Calculated properties

Compound & Symmetry & Theory & Remark & Result \\
\hline
tetragonal Mg$_{2}$ZnN$_{2}$ & I4/mmm, #139 & r2SCAN & - & mean phonon frequency (Mg) 302 cm-1; mean phonon frequency (Zn) 186 cm-1; mean phonon frequency (N) 483 cm-1 \\
triclinic Gd$_{2}$Ge$_{2}$O$_{7}$ & P1, #1 & r²SCAN and HSE06 & signs depend on the cell's orientation & piezoelectric stress coefficient (e11) -0.10 C/m²; piezoelectric stress coefficient (e12) 0.45 C/m²; piezoelectric stress coefficient (e13) 0.47 C/m²; piezoelectric stress coefficient (e14) -0.31 C/m²; piezoelectric stress coefficient (e15) -0.45 C/m²; piezoelectric stress coefficient (e16) -0.70 C/m² \\